{"compound": "niobium tungsten telluride (NbWTe4)", "space_group": "Pmn21", "method": "PBE+D3(BJ)", "mean atomic volume [Å³/atom]": 24.8}
{"compound": "H2CdO2", "system": "two-dimensional (2D) nanosheet, biaxial strain ε∥ = -2%", "method": "r2SCAN", "E_strained − E_unstrained [meV/atom]": 4.611, "average in-plane stress (tensile positive) [N/m]": -1.508}